Simulation summary

C3H5N5 (space group P2_1/c, No. 14), at 4 GPa by HSE06+D3(BJ) -> computed bandgap 4.69 eV
Pb7Se3Te4 (space group R-3m, No. 166), +1.6% uniaxial strain along [0001] by HSE -> computed bandgap 0.91 eV
Mg2Sc2Li (space group I4/mmm, No. 139), +3% biaxial strain in the (100) plane by r²SCAN -> computed bandgap 0.00 eV
NbIrCo2 (space group Amm2, No. 38) by vdW-DF-C09 -> computed bandgap 0.00 eV
Pb3CdSe4 (space group Amm2, No. 38), at 1 GPa by HSE -> computed bandgap 0.83 eV
Zn2InSb2 (space group I4/mmm, No. 139), -2.4% biaxial strain in the (110) plane by HSE -> computed bandgap 0.00 eV
Sc2PdSb3 (space group P-4m2, No. 115), -1.5% biaxial strain in the (001) plane by SCAN+rVV10 -> computed bandgap 0.00 eV
Fe3Zn (space group R-3m, No. 166), no spin by r²SCAN -> computed bandgap 0.00 eV